Calculated properties

We ran r2SCAN+U on Cr5Nb2W2O18 (P42nm) and found that its magnetization M is 0.1 μ_B/atom. When LiGeO2 (Pccn) is calculated with r2SCAN meta-GGA, the magnetization M is 0.0 μ_B/atom. We ran r2SCAN meta-GGA on Ba2CrRuO6 (P63mc) and found that its magnetization M is 0.0 μ_B/atom. When SrSnC (P63/mmc) is calculated with r2SCAN meta-GGA, the magnetization M is 0.0 μ_B/atom. We ran r2SCAN meta-GGA on Sr2RuO5 (C2/m) and found that its magnetization M is 0.0 μ_B/atom. When Cs3Au3Bi2 (R-3m) is calculated with r2SCAN meta-GGA, the magnetization M is 0.0 μ_B/atom. When GdIn2O4 (P-3m1) is calculated with r2SCAN meta-GGA (remark: the magnetic order is undecided), the magnetization M is 0.0 μ_B/atom. When ZnMo2O7 (P1) is calculated with r2SCAN meta-GGA, the magnetization M is 0.0 μ_B/atom. We ran r2SCAN+U+rVV10 on Mn2SnSiO6 (P-1) and found that its magnetization M is 0.0 μ_B/atom. When InSiTe3 (R-3) is calculated with r2SCAN+rVV10, the magnetization M is 0.0 μ_B/atom. We ran r2SCAN meta-GGA on CuMgOF2 (P63/mmc) (remark: the magnetic order is undecided) and found that its magnetization M is 0.0 μ_B/atom. When PbSnSe3 (Pnma) is calculated with r2SCAN+rVV10, the magnetization M is 0.0 μ_B/atom. We ran r2SCAN meta-GGA on Fe3Pd (Pm-3n) and found that its magnetization M is 2.3 μ_B/atom. When Hf4Zr3N (Cmc21) is calculated with r2SCAN meta-GGA, the magnetization M is 0.0 μ_B/atom. We ran r2SCAN meta-GGA on Nd4CuMn3P3O4Te (P4/nmm) (remark: 4f moments left out) and found that its magnetization M is 0.0 μ_B/atom. We ran r2SCAN+U on ZnCo2MnO4 (Pm) and found that its magnetization M is 0.1 μ_B/atom. We ran r2SCAN+rVV10 on MoSbP (C2/m) and found that its magnetization M is 0.0 μ_B/atom. When Ba10Ni5O17 (Immm) is calculated with r2SCAN meta-GGA (remark: the magnetic order is undecided), the magnetization M is 0.1 μ_B/atom. When YPtTiTe5 (C2/m) is calculated with r2SCAN+rVV10 (remark: the magnetic order is undecided), the magnetization M is 0.0 μ_B/atom. When AuInHfO5 (P4212) is calculated with r2SCAN+rVV10, the magnetization M is 0.0 μ_B/atom. We ran r2SCAN meta-GGA on BaGdYSiTe2 (P3m1) (remark: the magnetic order is undecided) and found that its magnetization M is 0.0 μ_B/atom. We ran r2SCAN meta-GGA on CsBePO3F2 (P213) and found that its magnetization M is 0.0 μ_B/atom. We ran r2SCAN+rVV10 on TlH3Br4 (R-3c) and found that its magnetization M is 0.0 μ_B/atom. We ran r2SCAN meta-GGA on Mg2MnRuN4 (I-4m2) and found that its magnetization M is 0.1 μ_B/atom.